Calculated properties

Fe$_7$Ni$_2$ (P$\bar{3}$m1) ((0001) in-plane biaxial strain of +3.6%, no out-of-plane cell relaxation) was studied in hybrid DFT (HSE06), where its net spin moment equals 2.50 μ_B/atom.